Simulation summary

In6P2AsSb3 [P3m1] by vdW-DF-cx (remark: doubtful: it includes the strain energy of another functional's geometry) -> formation energy from the elements -0.05 eV atom⁻¹
Sn3S4Se2 [Cm] by HSE06+D3(BJ) -> formation energy from the elements -0.56 eV atom⁻¹